Calculated properties

We ran PBEsol on the (001) surface of KGaH2 (Cmcm) (9.0 Å film) and found that its ionization energy is 2.97 eV.
We ran HSE06 on Mo5 Nb2 Ta1 W1 (Cm, #8) (remark: doubtful: it includes the strain energy of another functional's geometry) and found that its formation energy is -0.11 eV per atom.